monoclinic IrSb$_{2}$ (space group P2$_{1}$/c), O at the Sb position (OSb), Wyckoff position 4e at (0.16, 0.64, 0.32) | r2SCAN with HSE06 band edges | (-/+) transition level above the valence band: 0.30 eV | (-/+) transition level below the conduction band: 0.46 eV
rhombohedral K$_{2}$SnN$_{6}$H$_{12}$ (space group R$\bar{3}$), K vacancy (VK) | DD-RSH-CAM (remark: further charges may be stable) | acceptor ionization energy (-/0): 2.39 eV | (-/0) acceptor level below the conduction band: 3.66 eV
tetragonal CdBeSi$_{2}$P$_{4}$ (space group I$\bar{4}$), Al at the Be position (AlBe) | hybrid DFT (HSE06) | (0/+) donor level above the valence band: 2.02 eV | donor ionization energy (0/+): 0.04 eV
baddeleyite-type hafnium oxide, Li–S defect pair (Li$_\text{i}$–S$_\text{O}$) | DFT (r2SCAN) (remark: some electrons of S_O–Li_i(0) may be the host's own; a level of S_O–Li_i may be missing) | (0/+) donor level above the valence band: 4.42 eV
tetragonal silicon disulfide (space group I$\bar{4}$2d), Si interstitial (Si$_\text{i}$) | r2SCAN with HSE06 band edges | acceptor ionization energy (-/0): 2.53 eV | (-/0) acceptor level below the conduction band: 1.67 eV | (2-/-) double acceptor level above the valence band: 3.38 eV | (2-/-) double acceptor level below the conduction band: 0.82 eV
orthorhombic PbHgP$_{14}$ (space group Pnma), Se at the P position (SeP), Wyckoff position 8d at (0.14, 0.05, 0.14) | hybrid DFT (HSE06) (remark: further charges may be stable) | (-/+) transition level above the valence band: 1.57 eV | (-/+) transition level below the conduction band: 0.47 eV
orthorhombic InMgYS$_{4}$ (space group Imma), Li at the Mg position (LiMg) | DD-RSH-CAM | (-/3+) transition level above the valence band: 0.91 eV | (-/3+) transition level below the conduction band: 1.31 eV
rhombohedral AuOF (space group R$\bar{3}$), H at an interstitial site (H$_\text{i}$) | DD-RSH-CAM (remark: further charges may be stable) | (0/+) donor level above the valence band: 2.72 eV | donor ionization energy (0/+): 2.49 eV